Computed values

With DFT (PBEsol), we obtain for a La2Ir2Cu(100) slab [Immm] (6.4 Å slab) a surface formation energy of 1.32 J/m2.

With r2SCAN meta-GGA, we obtain for Pb substituting for Ga (site 3 of 4) in Ga6PAs5 [Pmm2] (1 in every 12 substituted) a unit-cell parameter a of 4.015 Å, a lattice constant b of 12.19 Å, a lattice parameter c of 5.682 Å, an average distance from the dopant site to its 4 nearest neighbors of 2.740 Å and a relative change in mean atomic volume of 3.951 %.

With DFT (PBEsol), we obtain for a neutral vacancy on the As sublattice (site 3 of 4) in In2PAs [P3m1] (48-atom host supercell) (remark: doubtful: the moment doesn't fit the electron count, so bands are partly filled on this k-mesh) a net spin magnetic moment per cell of 0.869 Bohr magnetons and a largest local spin magnetic moment μ_spin of 0.075 Bohr magnetons.

Calculations on Zr3NiIrPdAl3 [P-6] with TM yield an electronic DOS in a window of about ±0.4 eV centered on the Fermi energy of 0.473 states/eV per atom.

Calculations on S substituting for I in Rb3OI [P6_3/mmc] (1 in every 6 substituted) with DFT (PBEsol) yield a net spin magnetic moment per cell of 1 Bohr magnetons and a largest local spin magnetic moment μ_spin of 0.175 Bohr magnetons.

With HSE06+D3(BJ), we obtain for a neutral Ti vacancy in Zr2TiS6 [P-3m1] (36-atom cell) a calculated largest E_g near the Fermi energy of 0.485 eV and a calculated energy gap between occupied and unoccupied states of 0.000 eV.

With HSE06 hybrid DFT, we obtain for Yb4H4Br3Cl [I4mm] a theoretical density of 6.409 g/cc, a ⟨d_NN⟩ of 2.545 Å, a unit-cell parameter a of 5.399 Å, a lattice parameter c of 17.27 Å, a mean Cl–neighbor distance (13 nearest neighbors) of 3.325 Å and a mean Br–neighbor distance (13 nearest neighbors) of 3.435 Å.

Calculations on Zr4InTe8 [R-3m] with optB88-vdW yield an electronic DOS in a window of about ±0.4 eV centered on the Fermi energy of 0.436 states/eV per atom.

With r2SCAN meta-GGA, we obtain for Pd6AlIn [Fm-3m] a ΔE_f of -0.53 eV atom⁻¹.

Calculations on a Zr2Ni3CuGa2(11-20) slab [P3m1] (6.1 Å slab) with r²SCAN+rVV10 (remark: doubtful: it includes the strain energy of another functional's geometry) yield a surface formation energy of 2.29 J/m2.

Calculations on Pt substituting for Ni (5-fold site) in ScNi2Ge3 [Fmmm] (1 in every 8 substituted) with r2SCAN meta-GGA yield an electronic DOS in a window of about ±0.4 eV centered on the Fermi energy of 0.483 states/eV per atom.

With SOGGA, we obtain for Sr2Zr2Sb2OF2 [I4/mmm] an electronic DOS in a window of about ±0.2 eV centered on the Fermi energy of 0.335 states/eV per atom.